Mo2C (Pbcn) was studied in RPBE//rev-vdW-DF2 (remark: not checked against measurements), where its enthalpy of formation at 298 K (harmonic approximation) equals -0.148 eV per atom.
Nb2C (Pnma) was studied in RPBE//rev-vdW-DF2 (remark: not checked against measurements), where its enthalpy of formation at 298 K (harmonic approximation) equals -0.530 eV per atom.
Within RPBE//rev-vdW-DF2, Hf2Zn (I4/mmm) (remark: not checked against measurements) is found to have an enthalpy of formation at 298 K (harmonic approximation) of -0.171 eV per atom.
Within rev-vdW-DF2, RuZn3 (I4/mmm) (remark: not checked against measurements) is found to have an enthalpy of formation at 298 K (harmonic approximation) of -0.125 eV per atom.
Within r2SCAN+rVV10//rev-vdW-DF2, Pd5Al3 (Pbam) (remark: counts from a falsely ferromagnetic state of an element) is found to have an enthalpy of formation at 298 K (harmonic approximation) of -0.848 eV per atom.
IrBr3 (C2/m) was studied in r2SCAN+rVV10//rev-vdW-DF2 (remark: not checked against measurements; has imaginary modes), where its harmonic formation enthalpy at 298 K relative to solid Ir and gaseous Br2 at 1 bar equals -0.605 eV per atom.
Within RPBE//rev-vdW-DF2, epsilon-Ti2N (P4_2/mnm) (remark: not checked against measurements) is found to have a harmonic formation enthalpy at 298 K relative to solid Ti and gaseous N2 at 1 bar of -1.182 eV per atom.
Within rev-vdW-DF2, rock-salt TiN (Fm-3m) (remark: not checked against measurements) is found to have a harmonic formation enthalpy at 298 K relative to solid Ti and gaseous N2 at 1 bar of -1.909 eV per atom.
Within r2SCAN+rVV10//rev-vdW-DF2, m-Nb12O29 (remark: not checked against measurements; has imaginary modes; open d shells are described poorly without a U) is found to have a harmonic formation enthalpy at 298 K relative to solid Nb and gaseous O2 at 1 bar of -2.893 eV per atom.
Within optB88-vdW//rev-vdW-DF2, B2 NiAl (Pm-3m) is found to have an enthalpy of formation at 298 K (harmonic approximation) of -0.655 eV per atom.
W5Si3 (I4/mcm) was studied in RPBE//rev-vdW-DF2, where its enthalpy of formation at 298 K (harmonic approximation) equals -0.148 eV per atom.
Within rev-vdW-DF2, Zr3O (R-3c) (remark: not checked against measurements) is found to have a harmonic formation enthalpy at 298 K relative to solid Zr and gaseous O2 at 1 bar of -1.487 eV per atom.
Within r2SCAN+rVV10//rev-vdW-DF2, RhH (Fm-3m) (remark: not checked against measurements) is found to have a harmonic formation enthalpy at 298 K relative to solid Rh and gaseous H2 at 1 bar of -0.004 eV per atom.
Within r2SCAN+rVV10//rev-vdW-DF2, cubic NiP2 (Pa-3) (remark: not checked against measurements) is found to have an enthalpy of formation at 298 K from solid Ni and black phosphorus (harmonic approximation) of -0.444 eV per atom.
hexagonal ZrP was studied in optB88-vdW//rev-vdW-DF2 (remark: not checked against measurements), where its enthalpy of formation at 298 K from solid Zr and black phosphorus (harmonic approximation) equals -1.455 eV per atom.
Within optB88-vdW//rev-vdW-DF2, V3P (P4_2/n) (remark: not checked against measurements) is found to have an enthalpy of formation at 298 K from solid V and black phosphorus (harmonic approximation) of -0.630 eV per atom.
2H-AlN was studied in rev-vdW-DF2 (remark: not checked against measurements), where its harmonic formation enthalpy at 298 K relative to solid Al and gaseous N2 at 1 bar equals -1.538 eV per atom.
Within optB88-vdW//rev-vdW-DF2, Magnéli phase Ti7O13 (remark: not checked against measurements; has imaginary modes; open d shells are described poorly without a U; a lower electronic state may exist) is found to have a harmonic formation enthalpy at 298 K relative to solid Ti and gaseous O2 at 1 bar of -3.274 eV per atom.
Within optB88-vdW//rev-vdW-DF2, beta-Nb3Br8 (remark: not checked against measurements; open d shells are described poorly without a U) is found to have a harmonic formation enthalpy at 298 K relative to solid Nb and gaseous Br2 at 1 bar of -1.245 eV per atom.
Within rev-vdW-DF2, CoB (Pnma) (remark: not checked against measurements) is found to have an enthalpy of formation at 298 K (harmonic approximation) of -0.411 eV per atom.
Within optB88-vdW//rev-vdW-DF2, Rh7B3 (P63mc) (remark: not checked against measurements) is found to have an enthalpy of formation at 298 K (harmonic approximation) of -0.223 eV per atom.
Within optB88-vdW//rev-vdW-DF2, TiF3 (Pm-3m) (remark: not checked against measurements; open d shells are described poorly without a U) is found to have a harmonic formation enthalpy at 298 K relative to solid Ti and gaseous F2 at 1 bar of -3.505 eV per atom.
Rh5Si3 (Pbam) was studied in r2SCAN+rVV10//rev-vdW-DF2, where its enthalpy of formation at 298 K (harmonic approximation) equals -0.780 eV per atom.
Within optB88-vdW//rev-vdW-DF2, beta-TiCl3 (remark: not checked against measurements; has imaginary modes; open d shells are described poorly without a U) is found to have a harmonic formation enthalpy at 298 K relative to solid Ti and gaseous Cl2 at 1 bar of -1.864 eV per atom.
Within r2SCAN+rVV10//rev-vdW-DF2, zinc-blende AlP (F-43m) (remark: not checked against measurements; has imaginary modes) is found to have an enthalpy of formation at 298 K from solid Al and black phosphorus (harmonic approximation) of -0.730 eV per atom.
Within RPBE//rev-vdW-DF2, Cu2P7 (C2/m) (remark: not checked against measurements) is found to have an enthalpy of formation at 298 K from solid Cu and black phosphorus (harmonic approximation) of -0.137 eV per atom.
Within RPBE//rev-vdW-DF2, CoF3 (R-3c) (remark: not checked against measurements; open d shells are described poorly without a U) is found to have a harmonic formation enthalpy at 298 K relative to solid Co and gaseous F2 at 1 bar of -1.573 eV per atom.
Within r2SCAN+rVV10//rev-vdW-DF2, Zr2P (Cmmm) (remark: not checked against measurements) is found to have an enthalpy of formation at 298 K from solid Zr and black phosphorus (harmonic approximation) of -1.220 eV per atom.
Within optB88-vdW//rev-vdW-DF2, NbCl5 (C2/m) (remark: not checked against measurements; has imaginary modes) is found to have a harmonic formation enthalpy at 298 K relative to solid Nb and gaseous Cl2 at 1 bar of -1.509 eV per atom.
gamma-TiH (P4_2/mmc) was studied in r2SCAN+rVV10//rev-vdW-DF2 (remark: not checked against measurements), where its harmonic formation enthalpy at 298 K relative to solid Ti and gaseous H2 at 1 bar equals -0.411 eV per atom.
CoI2 (C2/m) was studied in r2SCAN+rVV10//rev-vdW-DF2 (remark: not checked against measurements; open d shells are described poorly without a U), where its harmonic formation enthalpy at 298 K relative to solid Co and gaseous I2 at 1 bar equals -0.461 eV per atom.
Within optB88-vdW//rev-vdW-DF2, Pd2B (Pnnm) (remark: not checked against measurements; counts from a falsely ferromagnetic state of an element) is found to have an enthalpy of formation at 298 K (harmonic approximation) of -0.250 eV per atom.